Computed values

- Mg$_{2}$LiAlTe$_{4}$ (space group I$\bar{4}$2m): optPBE-vdW volume per atom 33 Å³/atom
- PtGeS (space group Pca2$_{1}$): r2SCAN volume per atom 17 Å³/atom
- Co$_{3}$Al$_{4}$ (space group I4/mmm), biaxial ε$_{∥}$ = +1.5%, (001) plane: r2SCAN (remark: doubtful) volume per atom 13 Å³/atom
- YSn$_{3}$ (space group I4/mmm): HISS volume per atom 26 Å³/atom
- InGeBi (space group Cm): PBEsol volume per atom 26 Å³/atom
- CoCu$_{2}$Sb$_{8}$ (space group P$\bar{1}$): PBEsol volume per atom 23 Å³/atom
- Ga$_{2}$STe$_{2}$ (space group Imm2): PET-OMAD-S+D3(BJ) (machine-learned potential) volume per atom 26 Å³/atom
- AgCuIn2S4 (space group P1): PBEsol volume per atom 22 Å³/atom
- Rh$_{3}$Co (space group Pm$\bar{3}$m), ε_[110] = -1.5%, uniaxial: PBEsol volume per atom 13 Å³/atom
- Ag3Ni2F7 (space group I4/mmm), at 16 GPa: PBEsol volume per atom 11 Å³/atom
- MgAu$_{2}$SnS$_{4}$ (space group P$\bar{4}$2m): SevenNet-l3i5 (machine-learned potential) volume per atom 24 Å³/atom
- CTe2 (space group P42/mnm): rVV10 volume per atom 35 Å³/atom